Computed values

crystal  case  theory  remark  result
amorphous In-Ga oxide (In:Ga = 1:5)  O atom (neighbours Ga at 1.83 Å (which has 3 O), Ga at 1.84 Å (4 O), In at 2.16 Å (5 O); 3.55 Å from the defect) at an O vacancy holding one H (charge 0; as H on metal; the missing O was bonded to 3 Ga; nearest metals Ga at 1.8 Å, Ga at 2.0 Å, Ga at 2.7 Å, Ga at 3.1 Å and Ga at 3.4 Å)  HSE06 on r²SCAN geometries  a learned potential made the glass; this form is never the stable one in HSE06  integrated s spin density within the atom's PAW sphere 0.010 electrons; p component of the local spin magnetization in the PAW sphere 0.058 electrons
baddeleyite (ZrO$_{2}$)  native Zr interstitial, charge +1, spin 1/2, about C1 symmetry, nucleus: Zr with 7 O at 2.06 to 2.33 Å and 1 Zr at 2.57 Å, 2.57 Å from the atom with the most spin  PBEsol on HSE06 geometries  not checked against measurements  quadrupole interaction constant eQV_zz/h for zirconium-91 44.0 MHz